Simulation summary

crystal & space group & method & remark & highest-frequency Γ mode without LO–TO splitting [1/cm] \\
\hline
intermetallic Sr₅Ag & No. 123 & PET-MAD-S 1.6 (machine-learned potential) & without LO-TO splitting & 109 \\